Computed values

| compound | symmetry | system | functional | remark | formation energy [eV] |
|---|---|---|---|---|---|
| CdZnS2 | P-4m2 | neutral vacancy on the S sublattice, pure-element reservoirs, 32-atom supercell | PET-OMat-S (machine-learned potential) | - | 2.60 |
| GaAl5N4As2 | P3m1 | neutral vacancy on the Al sublattice (site 4 of 5), pure-element reservoirs, 36-atom supercell | PBE | - | 2.02 |
| ThHf2O6 | P-31m | neutral native Hf interstitial, pure-element reservoirs, 27-atom supercell | MACE-MPA-0 (machine-learned potential) | - | 4.02 |
| SnSi4Ge5 | I-4m2 | neutral native Si interstitial, pure-element reservoirs, 30-atom supercell | PBEsol | - | 3.22 |
| Al5Ga3Te4Se4 | - | neutral Ga on the Se site (site 1 of 3) in a sheet, pure-element reservoirs, 32-atom supercell | PBE | doubtful: it includes the strain energy of another functional's geometry | 3.26 |
| IrSi2 | Fm-3m | neutral N interstitial, supercell size: 48 atoms, chemical potential limit: Si-rich | optB88-vdW | doubtful: it includes the strain energy of another functional's geometry | 0.76 |
| InGaAl2O6 | R3 | neutral Al on the In site, pure-element reservoirs, 40-atom supercell | PBE | - | -3.49 |
| Mg3CdZn2O6 | P1 | neutral vacancy on the O sublattice (site 6 of 6), pure-element reservoirs, 24-atom supercell | MACE-MPA-0 (machine-learned potential) | - | 3.99 |
| Bi2Sb2STe5 | P-1 | neutral S-on-Sb antisite, 30-atom cell, from the pure elements | PBE+D3(BJ) | - | 1.22 |
| Ba2PdO3 | Immm | neutral vacancy on the Pd sublattice, pure-element reservoirs, 30-atom supercell | MACE-MPA-0 (machine-learned potential) | - | 1.09 |
| ZnO | I4/mmm | neutral O vacancy, under -0.8% of biaxial strain in the (001) plane, 32-atom cell, Zn-rich | PBEsol | - | 1.39 |
| β-ThCl4 | - | neutral vacancy on the Th sublattice, supercell size: 30 atoms, chemical potential limit: Cl-rich | SCAN | doubtful: it includes the strain energy of another functional's geometry | 1.02 |
| MgP2Mo2O10 | P1 | neutral vacancy on the Mo sublattice (site 2 of 2), pure-element reservoirs, 30-atom supercell | PBE | - | 0.83 |
| Mo2S2SeTe | P3m1 | neutral Mo on the Te site, pure-element reservoirs, 24-atom supercell | rVV10 | - | 3.51 |
| LaPd2Ge2 | I4/mmm | neutral La on the Pd site, pure-element reservoirs, 25-atom supercell | PBE | - | 1.52 |
| TiBrCl | P4/nmm | neutral Ti-on-Br antisite, 24-atom cell, from the pure elements | LDA | doubtful | 3.89 |
| CoAl5 | P2/m | neutral vacancy on the Al sublattice (next to 10 Al and 2 Co), supercell size: 36 atoms, chemical potential limit: Al-rich | PET-OMat-S (machine-learned potential) | - | 0.40 |
| Ga3AlP4 | Pmm2 | neutral vacancy on the Al sublattice, pure-element reservoirs, 32-atom supercell | PBEsol | - | 4.82 |
| Ga3AlAs4 | P3m1 | neutral vacancy on the Ga sublattice (site 3 of 3), pure-element reservoirs, 32-atom supercell | PBEsol | doubtful | 3.17 |
| MoSiC2 | P3m1 | neutral vacancy on the Mo sublattice (site 2 of 2), pure-element reservoirs, 32-atom supercell | r²SCAN | - | 3.36 |
| Mo4STe7 | P3m1 | neutral Cu interstitial, pure-element reservoirs, 36-atom supercell | optB88-vdW | doubtful: it includes the strain energy of another functional's geometry | 1.13 |
| Ti5Ge3 | P63/mcm | neutral N interstitial, supercell size: 32 atoms, chemical potential limit: Ge-rich | MACE-MPA-0 (machine-learned potential) | - | -3.77 |
| Zr2CN | P-3m1 | neutral C vacancy (site 1 of 2), 36-atom cell, from the pure elements | LDA | doubtful: it includes the strain energy of another functional's geometry | 1.29 |
| VCoSi | F-43m | neutral V-on-Co antisite, 24-atom cell, from the pure elements | SevenNet-l3i5 (machine-learned potential) | - | 2.07 |
| NbW2CrP2 | P4mm | neutral W on the Nb site, pure-element reservoirs, 24-atom supercell | AM05 | doubtful: it includes the strain energy of another functional's geometry | 0.77 |
| YSc2N3 | P2/m | neutral N vacancy (site 3 of 4), 24-atom cell, from the pure elements | PBEsol | - | 3.48 |
| ZnSe | I-4m2 | neutral vacancy on the Se sublattice, Se-rich chemical potentials, 32 atoms per supercell, biaxial ε_∥ = -1% in (001) | PW91 | doubtful: it includes the strain energy of another functional's geometry | 3.42 |
| GeHf5N8 | I-4 | neutral Hf vacancy (site 1 of 2), 28-atom cell, from the pure elements | PBE | - | 11.01 |
| HfZrSe4 | P-3m1 | neutral Zr vacancy, 36-atom cell, from the pure elements | SevenNet-0+D3(BJ) (machine-learned potential) | - | 6.45 |
| Mg2GaAl3O8 | C2/m | neutral H interstitial, 28-atom cell, from the pure elements | MACE-MPA-0 (machine-learned potential) | - | 1.67 |
| GeSb2Se2Te2 | R3m | neutral vacancy on the Se sublattice (6-fold site), pure-element reservoirs, 28-atom supercell | optB86b-vdW | doubtful: it includes the strain energy of another functional's geometry | 1.84 |
| Mo3ReS6Se2 | Cm | neutral vacancy on the Mo sublattice (site 2 of 3), pure-element reservoirs, 24-atom supercell | PBE | doubtful: it includes the strain energy of another functional's geometry | 5.34 |